Computed values

PBEsol predicts that the band of the Si-O stretch of O bonded to Hf and Si (mixed with the Hf-O stretch of O bonded to Hf and Si; one mode per cell) at the reacting site before the step Hf-O-H* + InMe3 → Hf-O-InMe2* + CH4 (earlier: HfCl4 binds at O-H and loses Cl as HCl, then H2O replaces the grafted group's Cl with OH, releasing HCl (three times)) on OH-terminated α-cristobalite SiO₂(101) with 4.9 single Si-OH groups per nm² (1.6 nm² per periodic cell) has a bond length averaged over the stretching bonds of 1.619 Å.